Computed values

According to r2SCAN+rVV10, Cl8 Hf3 Zr1 (R3m) (remark: doubtful: it includes the strain energy of another functional's geometry) has a ΔH$_f$ of -1.91 eV/atom.